compound	space group	case	functional	result
HgZnSe2	P3m1, trigonal	at 4.5 GPa	DFT-r2SCAN	a-axis length 4.059 Å; lattice parameter c 27.26 Å; mass density 7.241 g cm⁻³; nearest-neighbor distance averaged over all atoms 2.463 Å; shortest Hg–neighbor distance in the first coordination shell 2.568 Å; maximum first-shell bond length around mercury 2.601 Å
GeBi2Se2Te2	R-3m, rhombohedral	-	DFT-PBEsol	mass density 7.810 g cm⁻³; nearest-neighbor distance averaged over all atoms 2.896 Å; a-axis length 4.124 Å; lattice parameter c 39.13 Å; mean distance between the bismuth site and the 6 closest atoms 3.165 Å